Computed values

[PET-OMat-S (machine-learned potential)] PtNiSi2 [Pmn2_1, no. 31], Co atom occupying a Ni lattice site, 1 out of 8: substitution energy E_sub = -0.19 eV